TaW2CN2 (space group Amm2, No. 38) was studied in MACE-MPA-0 (machine-learned potential), where its formation enthalpy equals -0.41 eV atom⁻¹.

the hafnium titanium carbide Hf2Ti3C5 (space group R-3m, No. 166) (-1% biaxial strain in the (0001) plane) was studied in PET-MAD-S 1.6 (machine-learned potential), where its mean atomic volume equals 11.0 Å³ per atom.